At the DFT (r2SCAN) level, Al$_{2}$Ir (Pmmm) shows a θ$_{D}$ from the mean sound velocity of 419.9 K.

At the DFT-PBEsol level, Ge$_{3}$TiO$_{8}$ (P2/m) shows a θ$_{D}$ from the mean sound velocity of 737.9 K.

According to DFT-PBEsol, RbNaMg2As2 (P4mm) has a θ$_{D}$ from the mean sound velocity of 235.2 K.

At the DFT-PBEsol level, MgY$_{2}$Cu (P4mm) shows a θ$_{D}$ from the mean sound velocity of 255.8 K.

At the DFT-PBEsol level, Zn5Se2Te3 (I-4m2) shows a θ$_{D}$ from the mean sound velocity of 240.5 K.

According to PET-OMat-S (machine-learned potential), Sr$_{4}$Mn$_{4}$SnGe$_{3}$ (I4mm) (remark: not the ground state) has a θ$_{D}$ from the mean sound velocity of 241.6 K.

According to DFT-PBEsol, Ta$_{2}$VGeSi$_{5}$ (C2) has a θ$_{D}$ from the mean sound velocity of 569.7 K.

At the hybrid DFT (HSE06) level, SrHfPt$_{2}$ (P4/mmm) shows a θ$_{D}$ from the mean sound velocity of 215.5 K.

At the DFT-PBEsol level, LaYMn$_{2}$Os$_{2}$P$_{4}$ (C222) shows a θ$_{D}$ from the mean sound velocity of 430.1 K.

According to HISS, CsYIn$_{2}$Br$_{6}$ (R3) has a θ$_{D}$ from the mean sound velocity of 69.00 K.

At the DFT-PBEsol level, YHfIrZn (F-43m) shows a θ$_{D}$ from the mean sound velocity of 170.0 K.

According to hybrid DFT (HSE06), NbB$_{4}$ (Immm) has a θ$_{D}$ from the mean sound velocity of 1026 K.

According to DFT-PBEsol, Ir$_{2}$RhNi (I-4m2) has a θ$_{D}$ from the mean sound velocity of 447.1 K.

According to DFT-PBEsol, Ta$_{2}$HfMoP$_{4}$ (Pmm2) has a θ$_{D}$ from the mean sound velocity of 458.6 K.

At the DFT-PBEsol level, MgCd$_{2}$PClI$_{2}$ (Pm) shows a θ$_{D}$ from the mean sound velocity of 138.6 K.

At the DFT-PBEsol level, V$_{5}$Au (Cmmm) shows a θ$_{D}$ from the mean sound velocity of 406.4 K.

According to MACE-MPA-0 (machine-learned potential), Cu2HgSnS2Te2 (Fmm2) has a θ$_{D}$ from the mean sound velocity of 174.9 K.

According to DFT-PBEsol, AsSAt (P21/m) has a θ$_{D}$ from the mean sound velocity of 114.4 K.

According to DFT-PBEsol, RbSnP (R3m) has a θ$_{D}$ from the mean sound velocity of 227.1 K.

At the DFT-PBEsol level, NaGaI$_{4}$ (I-4) shows a θ$_{D}$ from the mean sound velocity of 41.15 K.

At the DFT-PBEsol level, Zn$_{2}$HgSTe$_{2}$ (Imm2) shows a θ$_{D}$ from the mean sound velocity of 200.9 K.

According to PET-OMAD-S (machine-learned potential), GaAl$_{2}$N$_{3}$ (Cmc2$_{1}$) has a θ$_{D}$ from the mean sound velocity of 756.3 K.

According to HISS, CuGaSTe (I2$_{1}$2$_{1}$2$_{1}$) has a θ$_{D}$ from the mean sound velocity of 288.7 K.

At the DFT-PBEsol level, Rb$_{2}$PdCl$_{2}$FBr (Amm2) shows a θ$_{D}$ from the mean sound velocity of 158.9 K.